{"formula": "MgN2I2", "sg": "C2/m", "xc": "DFT-HSE06", "calculated band gap [eV]": 4.56}
{"formula": "PaHICl", "sg": "R3m", "xc": "r²SCAN+rVV10", "states at the Fermi level [per eV per atom]": 0.054}
{"formula": "ScGeMoO6", "sg": "P42nm", "xc": "r²SCAN+U", "bulk over shear modulus": 2.05, "longitudinal sound speed [km/s]": 8.51, "transverse sound speed [km/s]": 4.63, "mean sound speed [km/s]": 5.16, "Debye temperature [K]": 696, "minimum lattice thermal conductivity [W/(m K)]": 2.0}
{"formula": "ZnAuCs2O", "sg": "P21/m", "xc": "r²SCAN+rVV10", "volume [Å³/atom]": 27.7}
{"formula": "Se2S", "sg": "C2", "xc": "r²SCAN+rVV10", "distance to the next valence band [eV]": 0.59}
{"formula": "LaUBe26", "sg": "F432", "xc": "DFT-r2SCAN", "unscreened plasma energy of free electrons [eV]": 3.18, "lowest plasmon [eV]": 16.21, "sunlight absorbed by an opaque piece [%]": 45, "daylight through a 10 nm film [%]": 29, "mean interband ε2 from 800 to 2500 nm": 30}
{"formula": "InYbBa3S6", "sg": "R-3c", "xc": "r²SCAN+rVV10", "other spins edge below the valence band top [eV]": 0.05, "other spins edge above the conduction band bottom [eV]": 2.82}
{"formula": "C7H8O2", "sg": "P21/c", "xc": "r²SCAN+rVV10", "electron density of states mass [m_e]": 12, "effective density of conduction states at 300 K [per cm³]": 1e+21, "distance to the next conduction band [eV]": 0.00, "hole mass [m_e]": 3.4, "hole density of states mass [m_e]": 4.0, "effective density of valence states at 300 K [per cm³]": 2e+20}
{"formula": "C9H12CuN2O7", "sg": "P-1", "xc": "r²SCAN+rVV10", "energy above hull [meV/atom]": 154, "cohesive energy [eV/atom]": 4.80, "density [g/cm³]": 1.89}
{"formula": "Ca6Co3RhO12", "sg": "P-1", "xc": "r²SCAN+U", "volume [Å³/atom]": 11.6}
{"formula": "PdAs", "sg": "P63/mmc", "xc": "DFT-r2SCAN", "reflectance (450 nm) [%]": 57, "reflectance (550 nm) [%]": 66, "reflectance (633 nm) [%]": 73, "reflectance (650 nm) [%]": 75}
{"formula": "Co2WTi3", "sg": "P4/mmm", "xc": "DFT-r2SCAN", "mean Bader basin volume (Ti) [Å³]": 10.0, "mean Bader basin volume (W) [Å³]": 21.3, "mean Bader basin volume (Co) [Å³]": 17.1}